With LAK on r2SCAN geometries, we obtain for an O atom (bonded to 1 In, 1 Ga and 2 Zn; to 1 In, 1 Ga and 1 Zn without the defect; 3.79 Å from the defect) at interstitial H (charge +1; as a hydroxyl; nearest metals Zn at 2.3 Å, Zn at 2.6 Å, Zn at 2.6 Å, Zn at 2.7 Å and Ga at 2.8 Å) in amorphous InGaZnO4 (remark: such values missed their lab check; a learned potential made the glass) a ¹⁷O quadrupolar coupling constant C_Q of 2.02 MHz.